Calculated properties

C16H14N2O10 [P-1] was studied in r2SCAN+rVV10, where its conduction-band effective mass equals 4.20 m_0.
Rb4H3Cl [Cmmm] was studied in r2SCAN+rVV10, where its conduction-band effective mass equals 0.75 m_0.
Within r2SCAN+rVV10, Sr(ClO4)2·4H2O [P-1] is found to have a conduction-band effective mass of 0.57 m_0.
Within DFT-r2SCAN, the thallium copper technetium fluoride TlCuTcF6 [P312] is found to have a conduction-band effective mass of 20.00 m_0.